Pd3Ni3GeSi5 (space group P4mm) was studied in HSE12s, where its calculated E_gap equals 0.00 eV.